Computed values

We ran an optimally tuned hybrid (PBE-based, with a spin-orbit correction) on CuPS [Pbcn] and found that its calculated optimally tuned hybrid-functional separation between the lowest direct gap and the fundamental gap is 0.19 eV. We ran r²SCAN on BaLaPt2Si6 [No. 38] and found that its formation energy is -0.76 eV atom⁻¹. When SrZrSb [P4/nmm] is calculated with r²SCAN, the G-modulus is 32 GPa and the Young's modulus (Y) is 81 GPa. We ran r²SCAN on a (10-17)-oriented Y2Ru3Ir surface [No. 166] and found that its γ_surf is 2.07 J/m^2.